First-principles data

Pt<sub>2</sub>Si (diplatinum silicide) (I4/mmm), in shear on (011) along [11-1], other stresses relaxed
functional: DFT (r2SCAN)
remark: this method missed its lab check
theoretical shear strength normalised by the shear modulus: 0.052